Simulation summary

## Br in place of one Mo atom 4.6 Å below the Mo/Si-terminated tetragonal MoSi2(110) surface, Br relaxes off the site
rev-vdW-DF2 results
z(Br) − z(top atoms of clean surface): -3.76 Å
displacement Δr of Br from its nominal lattice site: 0.91 Å
Br–Si nearest-neighbour distance: 2.53 Å
Br–Mo nearest-neighbour distance: 2.68 Å
Br Bader charge: -0.59 e
maximum displacement of the host atoms: 0.80 Å